{"formula": "α-cristobalite SiO2(101) with 4.9 single silanols per nm²", "case": "reaction Sn-O-H* + ZrCl4 → Sn-O-ZrCl3* + HCl (next cycle's ligand exchange; following O-H* + SnCl4 → O-SnCl3* + HCl and then O-SnCl3* + H2O → O-SnCl2(OH)* + HCl and then O-SnCl2(OH)* + H2O → O-SnCl(OH)2* + HCl and then O-SnCl(OH)2* + H2O → O-Sn(OH)3* + HCl; the grafted Sn is bonded to one O and one OH of the surface), 1.63 nm² cell", "xc": "RPBE//r2SCAN+rVV10", "remark": "not checked against measurements; includes a rearrangement of the surface; the starting surface has a lower form", "initial-state adsorption energy ΔE_ads (negative if energetically favourable) [eV]": -0.46}